DFT results

Q: What does MACE-MPA-0 (machine-learned potential) give for Li9Sb2As (Immm, orthorhombic)?
A: The average volume per atom is 16.6 Å³ per atom.

Task: estimate the HSE06 result for substitutional Sb on the Mo site (Sb_Mo) in molybdenum diphosphide (Cmc2_1, orthorhombic) (1-in-12 replacement).
Answer: average DOS within approximately ±0.4 eV of the Fermi level 0.161 states/eV per atom

Task: estimate the PET-OMAD-S (machine-learned potential) result for the neutral Zr vacancy (V_Zr) in BaZrP2 (R-3m, rhombohedral) (28-atom cell, chemical potentials of the pure elements).
Answer: defect formation enthalpy ΔHf 7.31 eV

Task: estimate the PET-OMat-S (machine-learned potential) result for Pd3Ni (I4/mmm).
Answer: ΔEf 0.02 eV atom⁻¹

Task: estimate the PBEsol result for the Zr3Al2(100) surface (P4_2/mnm, tetragonal) (15.2 Å thick film).
Answer: specific surface energy 2.03 J/m2

Q: What does PBEsol give for the Rb2CaZn2Se4(010) surface (C2/m, monoclinic) (6.2 Å thick film)?
A: The E_vac − E_CBM is 2.93 eV.

Q: What does r2SCAN give for a (100) film of HfWTi2O8 (about 10 Å thick ({100} on the underlying tetragonal axes)) (remark: doubtful: the cell isn't fully relaxed)?
A: The average DOS within approximately ±0.2 eV of the Fermi level is 0.182 states/eV per atom, the near-EF spin polarization is 77.77 % and the maximum local spin moment is 0.791 μB.

Q: What does PBE0@PBE give for substitutional Cs on the K site (Cs_K) in potassium hydride (Fm-3m, cubic) (1-in-16 replacement)?
A: The calculated maximum gap around the Fermi energy is 4.921 eV and the calculated occupied-unoccupied gap is 4.921 eV.